At the HSE06 on r2SCAN geometries level, a Ga atom (bonded to 4 O; 3.76 Å from the defect) at an O vacancy holding one H (charge +1; as H on metal; the missing O was bonded to 2 Ga and 1 Zn; nearest metals Ga at 1.7 Å, Ga at 2.2 Å, Zn at 2.7 Å, Ga at 2.9 Å and Ga at 3.5 Å) in amorphous phase of In-Ga-Zn-O with 1:4:1 cation stoichiometry (remark: such values missed their lab check; a learned potential made the glass; the sign means little, as η is near 1) shows a C_Q(⁷¹Ga) of 20.0 MHz.
According to ωB97M-V/SMD//B3LYP-D4 with 12 explicit outer waters, [Ag(C2H4NO2)(OH)]⁻ in aqueous solution (linear, singlet, ligand bound by 1 amine N; ligand, in any protonation state: glycinate) has a total outer-water charge (IAO) of -0.51 e.
At the PBEsol (partly with r2SCAN force constants) + T-matrix and Boltzmann transport level, indium-site chromium in ZB InP (neutral charge state, spin moment 3 μ_B, defect density 1×10²⁰ cm⁻³) (remark: the same calculation in r2SCAN missed its lab check; leaves out scattering by the defect's spin or reorientation; rough, as its electronic state depends on the k-points; sensitive to a small gap between the defect's levels) shows an average mass-only phonon-defect scattering rate at 0.5 THz of 0.017 ns⁻¹, an average mass-only phonon-defect scattering rate at 1 THz of 0.35 ns⁻¹, an average mass-only phonon-defect scattering rate at 1.5 THz of 3.1 ns⁻¹, an average mass-only phonon-defect scattering rate at 2 THz of 21 ns⁻¹ and an average mass-only phonon-defect scattering rate at 3 THz of 32 ns⁻¹.
According to r2SCAN with HSE06 band edges, Ru on Bi's site in Aurivillius-phase SrBi2Ta2O9 in Cmc21 (in the growth that favours it most, with chemical potentials relative to the elements of 0 eV for Ru and -0.68 eV for Bi) (remark: an unsure finite-size correction; not checked against measurements) has a defect formation energy ΔH_D,q (q = +5, E_F = E_V) of -5.36 eV.
According to HSE06 on r2SCAN+rVV10 geometries, dysprosium-doped AlN, rocksalt phase, doping level 25% of cation sites (relaxed lattice parameters and positions (zero stress), one Al36Dy12N48 SQS, no configurational averaging) (remark: not checked against measurements; 4f levels left out) has a valence-band-edge shift from the wurtzite phase, referenced to the anions of 0.58 eV and a conduction-band offset relative to the wurtzite phase, aligned at the anions of -0.50 eV.
At the HSE06 on r2SCAN geometries level, an In atom (bonded to 6 O; 3.16 Å from the defect) at interstitial H (charge +1; as a hydroxyl; nearest metals In at 2.4 Å, Zn at 2.5 Å, In at 2.6 Å, In at 2.7 Å and In at 3.0 Å) in amorphous phase of In-Ga-Zn-O with 5:1:6 cation stoichiometry (remark: such values missed their lab check, which had only other elements; a learned potential made the glass; the sign means little, as η is near 1) shows an indium-115 quadrupolar coupling C_Q of -134 MHz.
At the r²SCAN level, the Mn-Mn pair (Mn on Cu's site) in Cu in Fm-3m (108-site cell, d = 4.39 Å (sites 4.37 Å apart), 2 host neighbours in common, FM-aligned moments) shows a V_rel(pair) − ΣV_rel(isolated defects) of -0.2 Å³, a maximum displacement d_max of the host atoms of 0.04 Å, a net Bader charge of manganese of 0.72 e, a shortest manganese-copper distance of 2.55 Å and an off-centre shift of manganese relative to its lattice site of 0.01 Å.
According to HSE06, a Ge dangling bond (backed by two Ge and one Si) with added SH near the interface of SiO2 on relaxed Si0.25Ge0.75(001) (0.5 Å into the Si0.25Ge0.75 from interface 2) (remark: one site in one model; one charge is only metastable; a lower structure may be missing; the passivant also bonds to other atoms; its depth differs with its charge; this method missed its lab check) has a (+2/0) charge transition level above the VBM of Si0.25Ge0.75 of -0.67 eV.
According to HSE06, Al on Hf's site next to Y on Hf's site in HfO2 in Pca21 (in its lowest form at each charge) (remark: it may have changed its form; not checked against measurements) has a strain-induced shift in formation energy under +2% in-plane biaxial strain on (001), q = -2, E_F = E_VBM of -192 meV.
According to LAK with a full core hole on r2SCAN geometries, an O atom (neighbours Ga at 2.11 Å (which has 5 O), In at 2.16 Å (5 O), In at 2.18 Å (5 O), In at 2.20 Å (6 O); 3.09 Å from the defect) at an O vacancy (charge +2; the missing O was bonded to 1 Ga and 2 Zn; nearest metals Zn at 2.1 Å, Ga at 2.1 Å, Zn at 2.9 Å, In at 2.9 Å and Ga at 3.1 Å) in amorphous InGaZnO4 (cooled at 3 K/ps) (remark: such values missed their lab check; a learned potential made the glass; includes a lasting rearrangement of the glass) has an O K-edge XAS onset shift vs. the same atom in the defect-free structure of -0.69 eV and a shift of the intensity-weighted mean energy of the O K-edge absorption vs. the same atom with the defect absent of 0.02 eV.
At the harmonic transition-state theory on rev-vdW-DF2 level, (CH3)3CNH2(ads) → (CH3)3CNH(ads) + H(ads) on Mo(110) at an I precoverage of 5.3 nm⁻² (periodic surface cell of 1.12 square nanometres) (remark: this method missed its lab check on clean surfaces' barriers; the layer rearranges into a higher form than its reference, and a lower one may exist; may be too fast, as any rise to the separated fragments isn't counted) shows a log10 of the forward rate constant in s⁻¹ at 200 °C of 4.7, a log10 of the forward rate constant in s⁻¹ at 300 °C of 6.1 and a log10 of the forward rate constant in s⁻¹ at 400 °C of 7.2.
At the r²SCAN level, gallium-site lead in monoclinic Ga2O3 (Ga site in a shell of 6 O, mean radius 2.00 Å, charge states +1 and 0 with net moments of 0 μB and 1 μB respectively) (remark: one charge is never the lowest (negative U); the host also self-traps holes; such energies were too low in their lab check) shows a vertical luminescence energy for valence-band hole capture, initial defect charge 0 of 1.36 eV.